Crystal; Space group; Theory; Result
Br3 I1 Tl2; Ibam; r2SCAN+rVV10; "per-atom electron population of the occupied Tl(6s) states 2.0; centroid of the occupied Tl 6s PDOS (E_VBM = 0) -3.57 eV; per-atom electron population of the occupied Tl(6p) states 0.8; per-atom electron population of the occupied I(5p) states 4.8; centroid of the occupied I 5p PDOS (E_VBM = 0) -2.17 eV; per-atom electron population of the occupied Br(4p) states 5.3"
Co4 La3 Si4; I4̄3m; r2SCAN; "per-atom electron population of the occupied La(5d) states 2.4; centre of gravity of the occupied La 5d states with respect to the Fermi energy -2.89 eV; per-atom electron population of the occupied La(4f) states 0.2; centre of gravity of the occupied La 4f states with respect to the Fermi energy -1.78 eV; per-atom electron population of the occupied Co(3d) states 7.9; centre of gravity of the occupied Co 3d states with respect to the Fermi energy -2.03 eV"
Ac1 Cs1 Mn1 S4; P2₁/m; r2SCAN+rVV10; "per-atom electron population of the occupied Cs(5p) states 6.0; centroid of the occupied Cs 5p PDOS (E_VBM = 0) -7.99 eV; per-atom electron population of the occupied Mn(3d) states 5.4; centroid of the occupied Mn 3d PDOS (E_VBM = 0) -3.10 eV; per-atom electron population of the occupied Ac(6d) states 1.8; per-atom electron population of the occupied Ac(5f) states 0.4"
Ca2ZnGe2O7; P-421m; r2SCAN; "per-atom electron population of the occupied Zn(3d) states 9.9; centroid of the occupied Zn 3d PDOS (E_VBM = 0) -3.44 eV; per-atom electron population of the occupied Ge(4s) states 0.5; centroid of the occupied Ge 4s PDOS (E_VBM = 0) -6.65 eV; per-atom electron population of the occupied Ge(4p) states 1.0; centroid of the occupied Ge 4p PDOS (E_VBM = 0) -3.78 eV"
Ba3 S2 Te1; Immm; r2SCAN+rVV10; "per-atom electron population of the occupied Ba(5p) states 6.0; centroid of the occupied Ba 5p PDOS (E_VBM = 0) -12.22 eV; per-atom electron population of the occupied Te(5s) states 1.8; centroid of the occupied Te 5s PDOS (E_VBM = 0) -9.16 eV; per-atom electron population of the occupied Te(5p) states 5.4; centroid of the occupied Te 5p PDOS (E_VBM = 0) -0.88 eV"
TaVAl; Imma; r2SCAN; "per-atom electron population of the occupied Ta(5d) states 4.0; centre of gravity of the occupied Ta 5d states with respect to the Fermi energy -1.76 eV; per-atom electron population of the occupied V(3d) states 4.0; centre of gravity of the occupied V 3d states with respect to the Fermi energy -1.45 eV; per-atom electron population of the occupied Al(3p) states 2.5; centre of gravity of the occupied Al 3p states with respect to the Fermi energy -3.11 eV"
Co2 Ti1 Y1; P4/mmm; r2SCAN; "per-atom electron population of the occupied Y(4d) states 2.4; centre of gravity of the occupied Y 4d states with respect to the Fermi energy -1.92 eV; per-atom electron population of the occupied Ti(3d) states 3.0; centre of gravity of the occupied Ti 3d states with respect to the Fermi energy -1.90 eV; per-atom electron population of the occupied Co(3d) states 7.8; centre of gravity of the occupied Co 3d states with respect to the Fermi energy -2.00 eV"
In1 Ni2 Zr2; P4₂/mnm; r2SCAN; "per-atom electron population of the occupied Zr(4d) states 3.1; centre of gravity of the occupied Zr 4d states with respect to the Fermi energy -2.29 eV; per-atom electron population of the occupied Ni(3d) states 8.8; centre of gravity of the occupied Ni 3d states with respect to the Fermi energy -2.17 eV; per-atom electron population of the occupied In(5s) states 1.1; centre of gravity of the occupied In 5s states with respect to the Fermi energy -6.32 eV"
In1 Ni1 Pd1 Ti1; F4̄3m; r2SCAN; "per-atom electron population of the occupied In(5s) states 1.2; centre of gravity of the occupied In 5s states with respect to the Fermi energy -6.74 eV; per-atom electron population of the occupied In(5p) states 2.7; centre of gravity of the occupied In 5p states with respect to the Fermi energy -3.32 eV"
Cu1 Ni3 Zn4; I4/mmm; r2SCAN; "per-atom electron population of the occupied Ni(3d) states 9.1; centre of gravity of the occupied Ni 3d states with respect to the Fermi energy -1.80 eV; per-atom electron population of the occupied Cu(3d) states 9.8; centre of gravity of the occupied Cu 3d states with respect to the Fermi energy -3.49 eV; per-atom electron population of the occupied Zn(3d) states 10; centre of gravity of the occupied Zn 3d states with respect to the Fermi energy -7.58 eV"
Ni12 Sn3 Te1; P4/mmm; r2SCAN; "per-atom electron population of the occupied Te(5s) states 1.7; centre of gravity of the occupied Te 5s states with respect to the Fermi energy -13.69 eV; per-atom electron population of the occupied Te(5p) states 4.1; centre of gravity of the occupied Te 5p states with respect to the Fermi energy -6.40 eV"
Cu8 Ir1; I4/mmm; r2SCAN; "per-atom electron population of the occupied Ir(5d) states 8.4; centre of gravity of the occupied Ir 5d states with respect to the Fermi energy -2.51 eV; per-atom electron population of the occupied Cu(3d) states 9.8; centre of gravity of the occupied Cu 3d states with respect to the Fermi energy -2.83 eV"
H5 I1 O6; P2₁/c; r2SCAN+rVV10; "per-atom electron population of the occupied H(1s) states 0.3; centroid of the occupied H 1s PDOS (E_VBM = 0) -6.30 eV; per-atom electron population of the occupied I(5p) states 1.6; centroid of the occupied I 5p PDOS (E_VBM = 0) -6.60 eV; per-atom electron population of the occupied O(2p) states 4.9; centroid of the occupied O 2p PDOS (E_VBM = 0) -2.59 eV"
Ni3 Rh1 Ti3; P6₃/m; r2SCAN; "per-atom electron population of the occupied Ti(3d) states 2.9; centre of gravity of the occupied Ti 3d states with respect to the Fermi energy -2.42 eV; per-atom electron population of the occupied Ni(3d) states 8.8; centre of gravity of the occupied Ni 3d states with respect to the Fermi energy -2.56 eV; per-atom electron population of the occupied Rh(4d) states 8.3; centre of gravity of the occupied Rh 4d states with respect to the Fermi energy -3.31 eV"
Cr1 Cu1 S4 Zr1; P2/m; r2SCAN; "per-atom electron population of the occupied Cu(3d) states 9.7; centroid of the occupied Cu 3d PDOS (E_VBM = 0) -2.07 eV; per-atom electron population of the occupied Cr(3d) states 4.7; centroid of the occupied Cr 3d PDOS (E_VBM = 0) -2.74 eV; per-atom electron population of the occupied Zr(4d) states 2.7; per-atom electron population of the occupied S(3p) states 4.7"
Cu1 O8 P2 Pb2; C2/m; r2SCAN+U; "per-atom electron population of the occupied P(3p) states 1.0; centroid of the occupied P 3p PDOS (E_VBM = 0) -5.04 eV; per-atom electron population of the occupied O(2p) states 5.0; centroid of the occupied O 2p PDOS (E_VBM = 0) -2.81 eV"
Al4 Mn1 Pt3 Y2; P4̄m2; r2SCAN; "per-atom electron population of the occupied Al(3p) states 2.3; centre of gravity of the occupied Al 3p states with respect to the Fermi energy -3.23 eV"
Si3 Ti13; Pmm2; r2SCAN; "per-atom electron population of the occupied Ti(3d) states 3.0; centre of gravity of the occupied Ti 3d states with respect to the Fermi energy -1.36 eV; per-atom electron population of the occupied Si(3p) states 3.3; centre of gravity of the occupied Si 3p states with respect to the Fermi energy -3.31 eV"
Ga1 P1 Se4; P4̄2c; r2SCAN+rVV10; "per-atom electron population of the occupied Ga(4s) states 1.0; centroid of the occupied Ga 4s PDOS (E_VBM = 0) -6.92 eV; per-atom electron population of the occupied Ga(4p) states 1.7; per-atom electron population of the occupied P(3p) states 2.9; per-atom electron population of the occupied Se(4p) states 4.3; centroid of the occupied Se 4p PDOS (E_VBM = 0) -2.37 eV"
Au1 La1 S1; R3̄m; r2SCAN+rVV10; "per-atom electron population of the occupied La(5d) states 1.8; per-atom electron population of the occupied La(4f) states 0.2; centre of gravity of the occupied La 4f states with respect to the Fermi energy -2.80 eV; per-atom electron population of the occupied Au(5d) states 9.7; centre of gravity of the occupied Au 5d states with respect to the Fermi energy -4.47 eV; per-atom electron population of the occupied S(3p) states 4.6"
Co1 P1 Zr1; Pnma; r2SCAN; "per-atom electron population of the occupied Zr(4d) states 3.3; centre of gravity of the occupied Zr 4d states with respect to the Fermi energy -3.06 eV; per-atom electron population of the occupied Co(3d) states 8.0; centre of gravity of the occupied Co 3d states with respect to the Fermi energy -2.00 eV; per-atom electron population of the occupied P(3p) states 3.7; centre of gravity of the occupied P 3p states with respect to the Fermi energy -5.04 eV"
Li2SrSiSe4; I-42m; r2SCAN; "per-atom electron population of the occupied Si(3p) states 2.3; per-atom electron population of the occupied Se(4p) states 5.0; centroid of the occupied Se 4p PDOS (E_VBM = 0) -2.07 eV"
Al1 Ca2 Rh1; R3m; r2SCAN+rVV10; "per-atom electron population of the occupied Rh(4d) states 8.8; centre of gravity of the occupied Rh 4d states with respect to the Fermi energy -2.51 eV; per-atom electron population of the occupied Al(3p) states 2.4; centre of gravity of the occupied Al 3p states with respect to the Fermi energy -2.59 eV"
Ac2AlN3; Cmce; r2SCAN; "per-atom electron population of the occupied N(2p) states 4.1; centroid of the occupied N 2p PDOS (E_VBM = 0) -1.66 eV"